bare Ag(111), ordered monolayer of the thiol C18H38S (R-SH → RS* + ½ H2, R = octadecyl), 5.56 molecules per nm², 2 per cell; r2SCAN+rVV10 on rev-vdW-DF2 geometries (remark: not checked against measurements; without the metal adatoms that real thiolates bind); reaction energy per molecule (from the uncoated surface and the gas, negative if favourable): -2.32 eV
interstitial O in amorphous InGaZnO4 (cooled at 3 K/ps), Fermi level at the conduction band minimum, against ½O2; HSE06 (relaxed in HSE06) (remark: a learned potential made the glass; not checked against measurements, and a related check on crystals missed); standard deviation over sites of the formation energy (charge 0): 0.21 eV; standard deviation over sites of the formation energy (charge -1): 0.17 eV; standard deviation over sites of the formation energy (charge -2): 0.28 eV
β-Si3N4(0001) with 6.0 NH2/nm² and 6.0 NH/nm², band of the antisymmetric N-H stretch of hydrogen-bonded NH2 bonded to Hf and Si (one mode per cell) at the reacting site before the step N-HfCl3* + NH3 → N-HfCl2(NH2)* + HCl (earlier: HfCl4 binds at N-H and loses Cl as HCl), supercell cross-section 1.5 nm²; rev-vdW-DF2 (remark: such values missed their lab check in r2SCAN+rVV10); harmonic wavenumber: 3352 cm-1
monolayer WS2 capped with amorphous HfO2, mean line of the regular O atoms inside the amorphous HfO2 in a stack; r2SCAN ΔSCF on HSE06+D3(BJ) geometries (remark: one small model of the interface); core-level O 1s binding energy (from the valence band maximum of monolayer WS2, calibrated to one measured line): 529.04 eV
single Ir adatom at a B-type step on Ir(111) with Ag in every other edge site; transition-state theory on PBEsol with r2SCAN+rVV10's prefactor (remark: the same calculation in r2SCAN+rVV10 missed its lab check on barriers; the adatom is metastable, as it's lower once it enters or rearranges the surface; the added element's arrangement is assumed); rate per path of descending the step by a hop (25 °C): 5.8e-17 s⁻¹; rate per path of descending the step by a hop (100 °C): 3.4e-11 s⁻¹; rate per path of descending the step by a hop (250 °C): 0.00013 s⁻¹; rate per path of descending the step by a hop (400 °C): 0.57 s⁻¹
trigonal intermetallic Pt2Al3 [P-3m1, no. 164], aluminum vacancy (V_{Al}); r²SCAN (remark: not checked against measurements); migration volume (along c): 2.5 Å³; Vineyard attempt frequency (along c): 9.8 THz; magnitude of the saddle's imaginary frequency (along c): 4.4 THz
polar orthorhombic (Pca21) HfO2 with Zr on 50% of the cation sites, with the dopants filling adjacent cation planes in turn, normal to the polar phase's b axis, stress-free, Hf16Zr16O64 cell; GGA-PBEsol; mean static permittivity (at fixed strain): 24.3; static permittivity along the long axis a (at fixed strain): 21.3; static permittivity along b (at fixed strain): 26.8; static permittivity along the polar axis c (at fixed strain): 24.8
OH on Se's site in free-standing monolayer 1T-HfSe2; rev-vdW-DF2 (remark: a shallow level, mostly set by the cell's size; depends on the cell's size; one charge is never the lowest in HSE06 (negative U); such values missed their lab check); transition level above valence band (+1/0): 0.40 eV; transition level below conduction band (+1/0): 0.17 eV; transition level relative to the vacuum level (+1/0): -5.29 eV
bare monoclinic HfO2(-111), one impact of a neutral 50 eV Ar atom, incident along the normal, on a line that passes 0.83 Å from O 1.0 Å below the top and 1.46 Å from Hf 1.5 Å below the top, slab at 0 K, depths below the host's highest atom, negative above it; r2SCAN molecular dynamics (remark: one trajectory, not a mean); gain in potential energy (at 0.8 fs): -0.03 eV; gain in potential energy (at 5 fs): 0.00 eV; gain in potential energy (at 9.2 fs): 0.46 eV; gain in potential energy (at 13.4 fs): 3.18 eV; gain in potential energy (at 17.9 fs): 11.32 eV; gain in potential energy (at 23.4 fs): 18.26 eV
CHOH adsorbed on Ru(0001) precovered with 1.3 (EtCp) per nm², 1.59 nm² cell; rev-vdW-DF2 (remark: this method missed its lab check on clean surfaces; an adsorbed state may be short-lived); formation energy (against CH4(g), H2O(g) and H2(g)): 1.27 eV
theta-TaN [P-6m2, no. 187], aluminum atom occupying a tantalum lattice site (Al_{Ta}); r²SCAN (remark: not checked against measurements); lowest principal value of the elastic dipole (positive if it expands the crystal): -4.4 eV; middle principal value of the elastic dipole (positive if it expands the crystal): -4.4 eV; highest principal value of the elastic dipole (positive if it expands the crystal): -4.1 eV
h-BN [P63/mmc], vacancy of B next to interstitial H, at the measured lattice, charge -1, spin 1/2, about C2v symmetry, nucleus: N with 3 B at 1.44 to 1.48 Å, 2.46 Å from the atom with the most spin, mean of 2 alike; r2SCAN on HSE06 geometries (remark: in a test radical the isotropic part was over 25% off the all-electron value); isotropic ¹⁴N hyperfine coupling a: 8.95 MHz; axial ¹⁴N hyperfine coupling b (A∥ = a + 2b): 1.59 MHz
gas-phase dissociative ionization e⁻ + AlMe2Ph → AlMe2⁺ + Ph + 2 e⁻; CCSD(T)//ωB97X-D3(BJ) (remark: not checked against measurements); thermochemical threshold energy at 0 K: 10.25 eV
gas-phase fragmentation of the ReOCl3⁻ anion to ReCl3⁻ and atomic oxygen; ωB97M-V//ωB97X-D3(BJ) (remark: not checked against measurements; a ground state's spin is unsure); dissociation energy at 0 K: 6.43 eV
bare W(110) versus amorphous Si3N4 with 4.3 NH2 and 4.3 NH per nm², initial uptake of SiH2I2 with no inhibitor, precursor at 10 Pa; transition-state theory on rev-vdW-DF2//r2SCAN+rVV10 (no better than guessing on published processes) (remark: this method missed its lab check on sticking probabilities; first steps on ideal surfaces, not a film's selectivity; one patch of a glass that a learned potential made; the slab has a lower form; this approach missed its lab check on selectivity; uptake on W(110) may be too high); log10 of the uptake rate on W(110) over that on Si3N4 (250 °C): 2.2; log10 of the uptake rate on W(110) over that on Si3N4 (400 °C): 3.1; log10 of the uptake rate on W(110) over that on Si3N4 (550 °C): 3.5
wurtzite CdSe, phosphorus atom occupying a cadmium lattice site (P_{Cd}); r2SCAN+rVV10 with HSE06 band edges (remark: spin-orbit coupling matters here, and is left out; a charge may not be stable; an unsure finite-size correction); transition level above valence band (+3/+2): 0.23 eV; transition level below conduction band (+3/+2): 1.35 eV